Q: What does r2SCAN give for La2Co3Sn (R-3m, No. 166)?
A: The unscreened plasma energy of free electrons is 2.84 eV, the least unscreened plasma energy over polarisations is 2.57 eV, the lowest plasmon is 12.72 eV, the sunlight absorbed by an opaque piece is 44 %, the daylight through a 10 nm film is 21 % and the width of hyperbolic range is 0.00 eV.

Task: estimate the r²SCAN+rVV10 result for Na4LaAc3Te8 (R-3m).
Answer: mean Bader charge (Na) 0.86 e, mean Bader charge (La) 1.77 e, mean Bader charge (Ac) 1.91 e and mean Bader charge (Te) -1.37 e

Q: What does r2SCAN give for Lu2RhIr (Fm-3m)?
A: The formation energy is -1.04 eV per atom.

Task: estimate the r²SCAN+rVV10 result for C12H14N2O (P2_1, No. 4).
Answer: mean Bader basin volume (C) 10.0 Å³, mean Bader basin volume (H) 6.2 Å³, mean Bader basin volume (O) 16.8 Å³ and mean Bader basin volume (N) 13.3 Å³

Task: estimate the r2SCAN result for VW (Cmmm, No. 65).
Answer: resistivity times mean free path along worst axis 6.16 ×10⁻¹⁶ Ω m²

Q: What does r²SCAN+U give for FeF2 (Pbca, No. 61)?
A: The electrons per atom (filled shells, Fe 3d) is 6.1, the band centre from the valence band top (filled shells, Fe 3d) is -3.28 eV, the electrons per atom (filled shells, F 2p) is 5.7 and the band centre from the valence band top (filled shells, F 2p) is -5.32 eV.

Q: What does r²SCAN shifted to the HSE06 gap give for Ba2UO2N2 (I4/mmm)?
A: The refractive index at 589 nm (across c) is 3.10 and the refractive index at 589 nm (along c) is 2.35.

Q: What does r2SCAN give for Ti2V3Ru (P6_3/mmc, No. 194)?
A: The formation energy is -0.26 eV per atom.